Computed values

Compound  Symmetry  Theory  Calculated VBM–CBM gap [eV]
rhombohedral HfGaAlMgO₆  R3, No. 146  DD-r²SCANH  7.73